First-principles data

CaLa2Pd9 (R-3m) | r2SCAN meta-GGA | average QTAIM charge of Ca: 1.45 e | average QTAIM charge of La: 1.49 e | average QTAIM charge of Pd: -0.49 e
Nb5CuSn3 (P63/mcm) | r2SCAN meta-GGA | average interband dielectric loss factor ε″ over the 800–2500 nm band: 41